cubic diamond (C), interstitial H next to interstitial C, defect charge -1, Cs point symmetry by r2SCAN meta-GGA → bond length r(C–H) in the defect centre 1.012 Å, total spin magnetic moment 0 μB